Simulation summary

* amorphous SiO2 with 4.1 OH per nm², reaction O-H* + HfCp(NMe2)3 → O-Hf(C5H5)(NMe2)2* + HNMe2 (HfCp(NMe2)3 = (cyclopentadienyl)tris(dimethylamido)hafnium) at a full inhibitor layer of benzotriazole (bound by benzotriazole + OH* → C6H4N3* + H2O; 2.1 per nm²), 1.45 nm² cell: rev-vdW-DF2//r²SCAN+rVV10 (remark: not checked against measurements; from a constrained structure, not a true saddle; one patch of a glass that a learned potential made; the slab has a lower form; the top may be a constrained point on the way into the layer) apparent activation energy relative to the separated reactants -0.48 eV, change in transition-state energy on inhibition, inhibited minus uninhibited, most favourable site on each surface 0.98 eV